Computed values

purple plague (Al2Au); revTPSS; formation energy -0.3 eV/atom [measured: formation enthalpy -30.2 kcal/mol, or -0.437 eV/atom (298 K)]
PdSnTe3 in Pnma; DFT-HSE06; calculated band gap 0.0 eV
Au11C30PdZr33 in P31m; DFT-r2SCAN; magnetic moment 0.0 μB/atom
AlSiTe in R-3m; r²SCAN+D4; calculated band gap 1.2 eV
GeNbO6Sr2 in Fm-3m, without spin polarization; DFT-r2SCAN; volume 12 Å³/atom
N2NbRe2(10-11) surface in P6_3/mmc; DFT-r2SCAN; surface energy 2.7 J/m2
As8Ca3Fe8La(001) surface in C2/m; DFT-r2SCAN; adsorption energy of H by r2SCAN 0.22 eV; adsorption energy of CO by r2SCAN -0.25 eV; adsorption energy of H less that of CO by r2SCAN 0.47 eV
GeS4Sc2 in P2_1/m; r²SCAN+rVV10; volume 21 Å³/atom
Co5Ta in Pmmn; DFT-r2SCAN; volume 12 Å³/atom
CdSSe in P2_13; DFT-r2SCAN; volume 23 Å³/atom
Al9Co2Sr in P6/mmm; DFT-r2SCAN; volume 17 Å³/atom
Al7Lu7MgO24Si in P1; DFT-r2SCAN; shear modulus 128 GPa; Young's modulus 321 GPa
OsRe5Zr3(2-1-13) surface in R-3; DFT-r2SCAN; surface energy 3.0 J/m2
InLiSb4Sn2 in I-42m; r²SCAN+rVV10; volume 33 Å³/atom
Al25N27Y2 in P3m1; DFT-HSE06; calculated band gap 0.8 eV
Cd2Cu5Ga4Na in P4/mbm; DFT-r2SCAN; volume 16 Å³/atom